Calculated properties

interstitial O at the Σ3 (111)[1-10] symmetric tilt grain boundary in diamond-cubic Si, charge 0, one solute atom per 1.16 nm²
functional: r2SCAN meta-GGA
remark: not checked against measurements
min E_seg vs. interstitial solute in bulk Si (E_seg < 0: segregation favored): -0.03 eV